First-principles data

We ran revTPSS on ReRbO3Cl in P21/m (remark: doubtful: it includes the strain energy of another functional's geometry) and found that its formation energy from the elements is -1.3 eV atom⁻¹.

When Y8S3 in R-3m is calculated with DFT (PBEsol), the near-Fermi-level density of states (DOS, window half-width ≈ 0.4 eV) is 1.016 states/eV per atom.